DFT results

CaPdH₆ (R3̄m) by PET-MAD-S 1.6 (machine-learned potential) -> formation energy from the elements -0.2 eV/atom
Pt6InGe (I-42m) by vdW-DF3-opt2 -> atomic volume 16 Å^3/atom
ZrIrCuZn (I-4m2) by GGA-PBEsol (remark: without LO-TO splitting) -> top zone-centre optical mode 237 cm⁻¹
Cs₂NaRhF₆ (Fm3̄m), (001) in-plane biaxial strain of +3% by GGA-PBEsol -> minimum optical phonon frequency ω_min at the Γ point (imaginary modes negative) 65.26 cm⁻¹, relative permittivity εr (electronic contribution, averaged over directions) 2.572, long-wavelength refractive index n∞ averaged over polarisation directions 1.604, extraordinary minus ordinary refractive index -0.005
TiGaSi (Cmcm), +2.4% biaxial strain in the (001) plane by r²SCAN (remark: without LO-TO splitting) -> top zone-centre optical mode 400 cm⁻¹
La2CuAu (Amm2) by HSE06 -> theoretical electronic band gap 0.0 eV
SrMg₂N₂ (P3̄m1), (0001) in-plane biaxial strain of +1% by r²SCAN -> minimum optical phonon frequency ω_min at the Γ point (imaginary modes negative) 139.5 cm⁻¹, average lattice thermal conductivity at room temperature 10.14 W m⁻¹ K⁻¹, lattice thermal conductivity perpendicular to the c axis at room temperature 11.12 W m⁻¹ K⁻¹, lattice thermal conductivity parallel to c (300 K) 8.192 W m⁻¹ K⁻¹, isotropic average of the lattice thermal conductivity tensor at room temperature in the absence of isotopic disorder 10.30 W m⁻¹ K⁻¹
InGa7Se6S2 (P3m1) by PET-OMAD-S+D3(BJ) (machine-learned potential) -> formation energy from the elements -0.5 eV/atom
Hf₂CS (R3m) by LDA -> DOS within ~0.2 eV of EF 0.103 states/eV per atom, energy difference ΔE with respect to the P63/mmc phase 23.15 meV atom⁻¹, Drude plasma energy ħω_p averaged over directions 1.581 eV, intraband plasma frequency ωp (E ∥ ab) 1.711 eV, (ρλ)_avg over directions 90.00 10⁻¹⁶ Ω m², ρλ perpendicular to the c-axis 77.64 10⁻¹⁶ Ω m²
Au2CdSiSe2STe (Cm) by HSE06 -> atomic volume 27 Å^3/atom
La2CoRh2Ni (C2/m), +0.8% uniaxial strain along [010] by r²SCAN -> cell length a 8.872 Å, unit-cell parameter b 5.546 Å, length of lattice vector c 5.137 Å, mass density 9.601 g cm⁻³, average nearest-neighbor distance 2.713 Å, shortest Co–neighbor distance in the first coordination shell 2.569 Å
Li₃BiSe₄ (Cmmm) by HSE06 -> atomic volume 21 Å^3/atom